Calculations on a neutral Se vacancy in a sheet of Mo3Se2S4 (36-atom cell) with RPBE (remark: doubtful) yield an ionization potential of 5.5 eV.